WC predicts that Ir2NiCuAl8 (space group #21) (remark: doubtful: it includes the strain energy of another functional's geometry) has a ΔEf of -0.49 eV per atom. SevenNet-0 (machine-learned potential) predicts that FePtNi6 (space group #123) (uniaxial strain ∥ [001]: +1.5%) has a strain energy per atom of 0.651 meV/atom and an applied uniaxial stress (σ > 0 for tension) of 1.253 GPa.